DFT results

Ta2Ir2AlSb (110) surface (I-42d, #122), 4.3 Å thick film / DFT (r2SCAN) / work function 4.39 eV
Ti6N5 (110) surface (C2/m, #12), 12.8 Å thick film / r2SCAN+D3(BJ)-ATM / work function 3.29 eV
ZrRhCuSi2 (100) surface (I-4m2, #119), 7.5 Å thick film / DFT (LDA) / work function 4.40 eV
SrIr4Ga2Ge4 (001) surface (I-42m, #121), 8.9 Å thick film / DFT (PBEsol) / work function 4.85 eV
LaPdGaAl2, (100) film, ~9 Å thick ({100} of the parent tetragonal lattice), outermost Al replaced by Tl / DFT (LDA) / work function 4.30 eV
LaYInGa, (110) film, ca. 8 Å thick, outermost indium exchanged for tin / MGGAC / work function 3.77 eV
ZrMoGe (001) surface (Pnma, #62), 4.1 Å thick film / DFT (PBEsol) / work function 4.34 eV
Rh4CoNi5 (C2/m), (110) surface, 10.5 Å film / HSEsol (remark: doubtful: the run may have ended in a false, metastable or unconverged electronic or spin state) / work function 4.30 eV
V4Rh4Co (I4/mmm), (001) surface, 3.6 Å film / DFT (r2SCAN) / work function 4.49 eV
RuGeSi (001) surface (P4/nmm, #129), 16.1 Å thick film / DFT (r2SCAN) / work function 4.82 eV
NbSe4 (100) surface (P4/mcc, #124), 5.9 Å thick film / mBEEF / work function 4.63 eV
Ti2NbSb, (110) film, ~10 Å thick, indexed on the ordered crystal's axes, outermost Sb replaced by As / HSEsol / work function 4.20 eV
CaCuIn2 (010) surface (Cmcm, #63), 10.6 Å thick film / DFT (PBEsol) / work function 2.95 eV
LaIr2Al3 (110) surface (Cmcm, #63), 18.5 Å thick film / DFT (PBEsol) / work function 3.36 eV
CrPd2Au6 (010) surface (C2/m, #12), 6.0 Å thick film / hybrid DFT (HSE06) (remark: not the ground state) / work function 4.89 eV
Sc4Pt2AuAg (11-20) surface (R-3m, #166), 7.0 Å thick film / DFT (r2SCAN) / work function 3.60 eV
Ni3CuAl2 (101) surface (P4/mmm, #123), 8.2 Å thick film / hybrid DFT (HSE06) / work function 4.15 eV
AgBrCl, sheet / DFT (PBEsol) (remark: doubtful) / work function 6.14 eV
La3N2S (P-3m1), (11-20) surface, 3.8 Å film / hybrid DFT (HSE06) / work function 2.52 eV
TiTaMo3 (010) surface (Fmm2, #42), 9.1 Å thick film / hybrid DFT (HSE06) / work function 4.72 eV
TiV2N (100) surface (P4/nmm, #129), 9.0 Å thick film / r2SCAN+D3(BJ)-ATM / work function 3.50 eV
Y2Ag2Sn (100) surface (P4/mbm, #127), 3.8 Å thick film / DFT (r2SCAN) / work function 3.64 eV
titanium(IV) selenide (P6_3/mmc, #194), sheet, layer number N = 1 / r2SCAN+D3(BJ) (remark: doubtful) / work function 5.40 eV
Ni5AsTe2 (I4/mmm, #139), sheet, layer count 2 / r2SCAN+rVV10 / work function 4.30 eV